DFT results

formula	system	functional	remark	result
AlCl3 adsorbed at the fluorinated (0001) face of α-Al2O3, 15.3 bridging F per square nanometre	coverage 0.73 × 10¹⁴ cm⁻², molecular state	r2SCAN+rVV10	-	q_ads (Bader, net) 0.04 e; shift in the local vacuum level above the surface upon adsorption 0.33 eV
a 5-atom Ag cluster on Ru(0001)	unreacted with the surface	RPBE	the same calculation in r2SCAN+rVV10 missed its lab check	energy of the heaped or upright form less the flat-lying form 0.49 eV
amorphous Ga-Zn mixed oxide with a molar Ga-to-Zn ratio of 1:1	Ga atom (bonded to 4 O; 3.99 Å from the defect) at an O vacancy (charge 0; the missing O was bonded to 2 Ga and 1 Zn; nearest metals Zn at 1.6 Å, Ga at 1.6 Å, Ga at 2.7 Å, Zn at 3.7 Å and Ga at 3.7 Å)	HSE06 on r2SCAN geometries	such values missed their lab check; a learned potential made the glass	⁷¹Ga C_Q 22.2 MHz
2H-WS2	tantalum-for-tungsten substitution, 2H polytype, at the measured lattice, charge -1, atom: W with 6 S at 2.40 to 2.41 Å, 3.2 Å from the defect	r2SCAN ΔSCF	such values missed their lab check, which had only other elements	change in tungsten 4f binding energy from its perfect-crystal value -0.53 eV; initial-state contribution to the W 4f core-level shift relative to the perfect crystal -0.53 eV; screening contribution to the W 4f binding-energy shift with respect to the pristine crystal 0.00 eV